DFT results

When a (100)-oriented surface of barium chromate(VI) (BaCrO4) (space group I4_1/amd, tetragonal) (film thickness 3.9 Å) is calculated with r2SCAN, the E_surf is 0.3 J m-2.
When Ba8Ag2AsP (space group C2/m, monoclinic) is calculated with PET-MAD-S 1.6 (machine-learned potential), the volume per atom is 50 Å³ per atom.
When a (100)-oriented surface of MgMnGe (magnesium manganese germanide) (space group P4/nmm, tetragonal) (film thickness 5.7 Å) is calculated with PBEsol, the E_surf is 1.5 J m-2.
When the (101) surface of NbW4Mo5 (space group P4/mmm) (9.3 Å film) is calculated with mTASK, the E_vac − EF is 3.0 eV.
We ran PET-OMat-S (machine-learned potential) on a Sb atom occupying a Te lattice site in Cd3HgSe2Te2 (space group Amm2, orthorhombic) (substitution level 1/8) and found that its substitution energy E_sub is 1.3 eV.
We ran PBEsol on a La atom occupying a Ba lattice site (14-fold site) in Ba-Bi compound Ba5Bi3 (space group P6_3/mcm, hexagonal) (substitution level 1/20) and found that its substitution energy E_sub is 0.6 eV.
We ran HSE12s on the Mg-Ir-Zn compound MgIr2Zn6 (space group R-3m, rhombohedral) and found that its calculated bandgap energy is 0.0 eV.
When a C atom occupying a Se lattice site in NaCl-type magnesium selenide (substitution level 1/27) is calculated with r2SCAN (remark: doubtful), the maximum site-projected spin moment is 1.220 μB.
When In0.5Al0.5N (alloy, wurtzite, P63mc) is measured, the optical gap is 2.56 eV (film, sputtered on sapphire, degenerate n-type 10^20-10^21 cm-3, Burstein-Moss shifted). We ran HSE06 on an As atom occupying a N lattice site (next to 1 Al and 3 In) in ordered In0.5Al0.5N (space group R3m, rhombohedral) (substitution level 1/16) and found that its calculated max. energy gap near EF is 0.383 eV and its calculated ε(lowest unoccupied) − ε(highest occupied) is 0.383 eV.
When a neutral O-site vacancy (next to 1 In and 2 Sc) in Sc2IrInO8 (scandium iridium indium oxide) (space group Cmmm, orthorhombic) (24 atoms per supercell, pure elements as reference) is calculated with LDA (remark: doubtful: it includes the strain energy of another functional's geometry), the E_form is 1.6 eV.
When a (100)-oriented surface of Sr-Ag-In compound Sr2Ag2In (space group C2/c, monoclinic) (film thickness 20.5 Å) is calculated with TM, the E_vac − EF is 2.5 eV.
When a neutral O-site vacancy (site 2 of 3) in Lu2TiO5 (lutetium titanium oxide) (space group C2/c, monoclinic) (cell size N_atoms = 32) is calculated with HSE06, the calculated max. energy gap near EF is 3.376 eV and the calculated ε(lowest unoccupied) − ε(highest occupied) is 1.311 eV.